{"formula": "Cu8GeS6", "sg": "Pna2_1, no. 33", "xc": "r2SCAN", "ΔEf [eV/atom]": -0.24, "experiment": "Cu8GeS6 (α, Pmn21): formation enthalpy -425.9 kJ/mol (298 K, EMF)"}
{"formula": "CaMgF4", "sg": "P2_1/c, no. 14", "xc": "HSE06", "theoretical E_gap [eV]": 9.57}
{"formula": "LuYO2(O2)", "sg": "Cm, no. 8", "case": "(201) slab", "xc": "r²SCAN+rVV10", "surface formation energy [J/m2]": 1.32}
{"formula": "Ag2InGaO4", "sg": "P2/m", "xc": "HSE06", "theoretical E_gap [eV]": 1.69}